1. shorted FeCAP made of (001)-oriented Pca21 Hf0.5Zr0.5O2 and (111)-oriented, titanium-terminated TiN electrodes, 8 cation planes thick, ordered alloy, rock-salt TiN strained to fit the film, abrupt single-domain model, polarization counted from cubic fluorite, with 1/2 F added for each outermost cation at its top interface: r2SCAN+rVV10 (remark: not checked against measurements; sensitive to spin) Δ[(φn,top + φn,bottom)/2] between polarization states (up − down) 0.34 eV